Crystal	Symmetry	Case	Theory	Remark	Result
freestanding (101)-oriented tetragonal HfO₂ (P42/nmc) thin film with a thickness of 6 cation layers	-	indexed on a 3.6 × 3.6 × 5.2 Å cell, with 2 H2O taken up on each face, doped with 2 La for Hf and 1 O vacancy per 45 Å² cell, dopants in the outermost cation layer at the face with the lower vacuum level before doping	PBEsol on r²SCAN+rVV10 geometries	the same calculation in r2SCAN+rVV10 missed its lab check; includes the doped film's leaving its phase; includes a lasting rearrangement of the host; the doped film is only metastable with the dopants in the middle	segregation energy, E(La at site) − E(La at slab centre) -0.464 eV per La
α-quartz SiO₂(0001) with 9.7 geminal silanols per nm², F-substituted at 9.7 OH sites per nm²	-	one impact of a neutral 50 eV Ar atom, normal incidence aimed 1.19 Å from F and 1.39 Å from Si, the first 1.3 Å above the top and the second at the top, slab at 0 K, host's highest atom as depth zero with negative values above it	r²SCAN molecular dynamics	one trajectory, not a mean	E_kin,proj(t = 28.3 fs) 29.60 eV; E_kin,proj(t = 34.3 fs) 17.03 eV; E_kin,proj(t = 39 fs) 6.97 eV; E_kin,proj(t = 81.8 fs) 0.14 eV; E_kin,proj(t = 204.6 fs) 0.21 eV; E_kin,proj(t = 322.2 fs) 1.80 eV
ZnO	-	Fe interstitial (Feᵢ), charge state +3, 5 unpaired electrons, free-carrier scattering neglected, directionally averaged	PBEsol (partly with r²SCAN force constants) + T-matrix and Boltzmann transport	the same calculation in r2SCAN missed its lab check on dopants that give free carriers; the defect's scattering is probably a little low; leaves out scattering by the defect's spin or reorientation	n_defect for a 10% reduction in κ_L at 300 K 5.2e+18 cm^-3; n_defect for a 50% reduction in κ_L at 300 K 7.9e+19 cm^-3
Br/Mo(110) at a coverage of 1.2 atoms/nm²	-	recoil ejection of MoBr from the surface, outward-normal kick to the whole MoBr group incl. shared ligands, 10 Mo-Mo and 2 Br-Mo bonds to the surface, Mo 2.09 Å below the highest atom, 0.84 nm² cell, 0 K, single trajectory at 9.467 eV recoil	r²SCAN molecular dynamics	-	peak restoring force F_max on MoBr 3.21 eV/Å; vertical displacement of MoBr at maximum force 1.31 Å; off-normal angle of the MoBr trajectory as it gets clear of the surface 22 °; surface-parallel component of the MoBr translational energy at escape 0.03 eV; internal kinetic energy of MoBr at the moment of escape 0.55 eV; kinetic energy of the substrate when the MoBr group clears the surface 0.55 eV
gaseous Si(NEt2)2	-	name: bis(diethylamido)silicon	G0W0@ωB97X-D3(BJ)//ωB97X-D3(BJ)	-	binding energy of occupied level 13, counted from the highest, with levels of like energy grouped 14.5 eV; binding energy of occupied level 14, counted from the highest, with levels of like energy grouped 15.2 eV; binding energy of occupied level 15, counted from the highest, with levels of like energy grouped 16.0 eV; binding energy of occupied level 16, counted from the highest, with levels of like energy grouped 16.4 eV; binding energy of occupied level 17, counted from the highest, with levels of like energy grouped 17.4 eV; binding energy of occupied level 18, counted from the highest, with levels of like energy grouped 18.8 eV
protonolysis reaction WCl₅(g) + H₂O₂(g) → W(OOH)Cl₄(g) + HCl(g)	-	-	PW6B95-D3(BJ)//ωB97X-D3(BJ)	the same calculation in ωB97M-V missed its lab check on activation energies; strong spin-orbit coupling is left out	enthalpy of the doublet transition state relative to the separated reactants at 298 K 11.5 kJ/mol
Ga₂O₃ in the amorphous phase	-	Ga atom (with a share of the trapped electrons; neighbours O at 1.83, 1.92 and 1.96 Å; nearest metal Ga at 2.51 Å; 1.61 Å from the defect) at an O vacancy (charge 0; the missing O was bonded to 3 Ga; nearest metals Ga at 1.6 Å, Ga at 1.6 Å, Ga at 2.7 Å, Ga at 3.1 Å and Ga at 3.6 Å)	HSE06 ΔSCF on r²SCAN geometries	not checked against measurements; a learned potential made the glass	Ga 2p core-level binding energy shift relative to the Ga average in the defect-free film -0.89 eV
alpha-Al2O3	R-3c	interstitial Al, net spin 0 μB at charge +1 and 1 μB at charge 0, in a metastable form at charge +1	DD-r²SCAN	a lower electronic state was found; from an extrapolated curve; such barriers missed their lab check, and real ones can be far lower	classical activation energy for electron capture at charge +1, from the CC diagram 0.04 eV; Marcus barrier for conduction-band electron capture by the +1 charge state 0.03 eV
HfZrO₄	No. 7	F–Sr complex (F_{O}–Sr_{Hf}), polar orthorhombic phase, Hf and Zr in alternate (001) planes, charge -1, on the O site with 2 Hf at 2.04 to 2.13 Å and 1 Zr at 2.17 Å, atom: F with 1 Hf at 2.15 Å, 1 Zr at 2.15 Å, 1 Sr at 2.26 Å and 5 O at 2.35 to 2.77 Å, part of the defect	PBEsol ΔSCF on r²SCAN geometries	such values missed their lab check, which had only other elements	F 1s core-level binding energy shift relative to substitutional F on the O site in charge state +1 -0.43 eV
the reaction Ti(CH3)Cl3* → Ti(CH3)Cl2* + Cl* on N/Ti-terminated TiN(100)	-	-	harmonic transition-state theory on r²SCAN+rVV10//rev-vdW-DF2	the same calculation in rev-vdW-DF2 missed its lab check on barriers	log10(k_f/s⁻¹) at 200 °C 1.3; log10(k_f/s⁻¹) at 300 °C 3.5; log10(k_f/s⁻¹) at 400 °C 5.0; log10 of the backward rate constant in site⁻¹ s⁻¹ at 300 °C and unit coverages 10.1; log10 of the reaction probability per gas-surface collision at 300 °C 0.0
c-BN	-	Si–Si complex (Si_{B}–Si_{B}), charge +1, spin 1/2, about C2v symmetry, nucleus: Si with 4 N at 1.70 to 1.73 Å, part of the defect and with the most spin, mean of 2 alike	HSE06 hybrid DFT	the isotropic part lacks core polarization	²⁹Si A-tensor principal component of least magnitude -37.6 MHz; ²⁹Si principal hyperfine coupling constant (intermediate in magnitude) -37.8 MHz; ²⁹Si principal hyperfine coupling constant of largest magnitude -109 MHz
clean (0001) surface of β-Si₃N₄	-	intact adsorbed Ru(EtCp)2, areal coverage of 0.67 per square nanometer	r²SCAN on r²SCAN+rVV10 geometries	the surface is metastable, as it has a lower form; partly dissociated, with a bond stretched by over 18%	vacuum-level shift upon adsorption (vs. the adsorbate-free surface) -1.60 eV
near-interfacial Ga_i defect in an a-Al₂O₃/a-InGa₃Zn₂O₈ stack	-	6.7 Å into the amorphous InGa3Zn2O8 from interface 1, bonded to 5 O at charge +3	TASK	one site in one model; shallow levels aren't counted; includes a wider rearrangement of the stack; the defect moves or rebonds away from this site	stable charge state q for any E_F in the a-InGa₃Zn₂O₈ gap 3 e
wurtzite AlN	P63mc	Hf on Al's site next to a vacancy of Al, charge -1, spin 1/2, about C1 symmetry, nucleus: Al with 4 N at 1.87 to 1.89 Å, 1.89 Å from the atom with the most spin	DD-PBE0 on HSE06 geometries	-	site spin magnetisation (Voronoi-cell integration) 0.003 electrons
GaSb (F-43m) with Si on 3.12% of the Sb sites (5.5×10²⁰ cm⁻³)	-	periodic array of neutral dopants, at the undoped r2SCAN+rVV10 lattice, no spin-orbit coupling	TASK on r²SCAN geometries	the same calculation in HSE06 missed its lab check	calculated ΔE_g (undoped host, same hole density, jellium background) 0.001 eV; increase in the optical gap ΔE_g,opt (undoped host, equal hole density in jellium) 0.505 eV; conductivity effective mass of the undoped host with an equal hole concentration in jellium 0.307 m0; bare plasma energy of the undoped host with the same number of holes in jellium 1.57 eV
YAG (Y3Al5O12)	Ia-3d	Cd on Y's site	DD-RSH-CAM	this method missed its lab check on levels	ZPL (e⁻ capture at q = 0) 5.88 eV; relaxation energy for electron capture in charge state 0 1.51 eV; average phonon energy ⟨ħω⟩ for electron trapping at a defect of charge 0 65 meV; lower-bound Huang-Rhys factor for capture of an electron by the defect with charge 0 23.2; classical electron capture barrier for charge state 0 3.15 eV; PL peak position for radiative electron capture by the 0 charge state 4.37 eV